First-principles data

At the PET-OMat-S (machine-learned potential) level, La<sub>2</sub>Pt<sub>3</sub>AuSn<sub>2</sub>Si<sub>2</sub> (space group #5) shows a formation energy per atom of -0.78 eV atom⁻¹.
According to GGA-PBEsol, NiAs-type AlAs(11-20) surface (thickness t = 3.7 Å) has a work function φ of 5.58 eV.
According to MACE-MPA-0 (machine-learned potential), MgCdZnO<sub>3</sub> (space group #44) has a bulk modulus of 105 GPa.
At the GGA-PBE level, CoCu (space group #12) shows a lattice parameter a of 8.317 Å, a unit-cell edge length b of 2.499 Å, a c of 4.462 Å, a mass density of 8.888 g/cm³, an average nearest-neighbor distance of 2.449 Å and a β angle of the conventional unit cell of 99.19 degrees.
At the GGA-PBE level, NaCuAs(11-20) surface (space group #194) (thickness t = 4.1 Å) shows a surface energy per unit area of 0.64 J m-2.
At the PET-OMAD-S (machine-learned potential) level, TiWAl<sub>3</sub>Sn (space group #43) shows a Hill shear modulus of 47.19 GPa, a Young's modulus E in the Hill approximation of 120.6 GPa, a maximum zone-centre vibrational frequency of the computational cell of 395.9 cm-1, a ν<sub>H</sub> of 0.278, a longitudinal wave velocity of the polycrystalline aggregate of 4.979 km/s and a transverse elastic wave velocity in the polycrystal of 2.760 km/s.
At the rev-vdW-DF2 level, MoSeTe (space group Cm) shows a formation energy per atom of -0.45 eV atom⁻¹.
According to HSE06@PBE, α-LiFeO2-type LiInO<sub>2</sub>(100) surface (thickness t = 6.5 Å) has a VBM depth below vacuum of 6.57 eV.
At the GGA-PBE level, HgZnTe<sub>2</sub>(11-20) surface (space group #156) (thickness t = 6.8 Å) shows an average nearest-neighbor distance of 2.680 Å, a slab thickness d between the centres of the outermost atoms of 5.045 Å and a shortest interatomic distance d<sub>min</sub> of 2.613 Å.
At the PET-OMat-S (machine-learned potential) level, ZrRuN<sub>2</sub> (space group #166) shows a mean atomic volume of 10.7 A^3/atom.
At the r²SCAN level, Fe substituting for Ni in ThNi2B2C (space group I4/mmm) (1 in 10) shows a lattice parameter a of 3.679 Å, a c of 10.15 Å, a ⟨d<sub>NN</sub>⟩ (dopant site, 4-fold coordination) of 2.050 Å and a relative change in mean atomic volume of -0.080 %.
According to r²SCAN, a sheet of WMoO<sub>6</sub> (space group #6) (number of layers: 1) has a calculated energy band gap of 1.47 eV.
At the AM05 level, Pb<sub>2</sub>ZrTiO<sub>6</sub> (space group #6) shows a calculated max. energy gap near E<sub>F</sub> of 2.292 eV and a calculated energy gap between occupied and unoccupied states of 2.292 eV.
At the PBE+D3(BJ) level, a sheet of WVS4 (space group C2/m) (2 layers) shows a cleavage energy E<sub>cl</sub> of 0.62 J m-2.
At the PET-MAD-S 1.6 (machine-learned potential) level, a neutral In antisite on the Cu site in CuAgIn<sub>2</sub>S<sub>4</sub> (space group #115) (32-atom supercell, referenced to the pure elements) shows a formation enthalpy of 1.37 eV.
According to PBE+D3(BJ), a sheet of GeBi<sub>2</sub>I<sub>2</sub> (space group #166) (2L) has a work function φ of 4.71 eV.
According to r²SCAN, CuCrSe<sub>2</sub>(11-20) surface (space group #160) (thickness t = 3.7 Å) has a DOS within ~0.2 eV of E<sub>F</sub> of 0.448 states/eV per atom, a spin polarization around the Fermi energy of 100 % and a largest atomic spin magnetic moment of 3.298 Bohr magnetons.
At the r²SCAN level, Zr substituting for In in corundum-type In2O3 (space group R-3c) (1 in 12) shows a lattice parameter a of 5.534 Å, a c of 14.62 Å, a ⟨d<sub>NN</sub>⟩ (dopant site, 6-fold coordination) of 2.131 Å and a relative change in mean atomic volume of 1.338 %.
According to HSE, As-site Te in Ba<sub>2</sub>Mn<sub>3</sub>As<sub>2</sub>O<sub>2</sub> (space group #119) (sublattice concentration 1/8) has a total spin moment per cell of 19.37 Bohr magnetons and a largest atomic spin magnetic moment of 3.958 Bohr magnetons.
At the revPBE level, RuNiSi<sub>4</sub> (space group #123) shows a DOS within ~0.4 eV of E<sub>F</sub> of 0.353 states/eV per atom.
At the GGA-PBE level, a neutral Te-on-Sn antisite (6-fold site) in Sn2Ge3Se3Te2 (space group Cm) (30-atom cell, from the pure elements) (remark: doubtful: it includes the strain energy of another functional's geometry) shows a formation enthalpy of 1.67 eV.
At the PET-OMat-S (machine-learned potential) level, Ta2Ga3 (space group P4/m) shows a Hill shear modulus of 60.22 GPa, a Young's modulus E in the Hill approximation of 157.4 GPa, a C<sub>11</sub> of 216.2 GPa, a C<sub>12</sub> of 96.96 GPa, a C<sub>13</sub> of 94.01 GPa and a C<sub>33</sub> of 220.2 GPa.
According to GGA-PBEsol, AlB2-type HfB<sub>2</sub> (space group #191) has a DOS within ~0.4 eV of E<sub>F</sub> of 0.098 states/eV per atom.
At the GGA-PBE level, Hf<sub>4</sub>Al<sub>2</sub>CN(11-20) surface (space group #164) (thickness t = 8.0 Å) (remark: doubtful: it includes the strain energy of another functional's geometry) shows a surface energy per unit area of 2.22 J m-2.